First-principles data

Formula, Symmetry, System, Functional, Remark, Mean distance to the closest neighbouring atom [Å], Film thickness (nucleus to nucleus) [Å], Shortest interatomic contact [Å]
Be2BiI, "P3m1, trigonal", "(11-20) slab, t_film = 8.2 Å", GGA-PBEsol, "doubtful: the cells may differ in a second way, such as a distortion that only some of them made, so their differences needn't come from the stated change", 2.376, 7.111, 2.268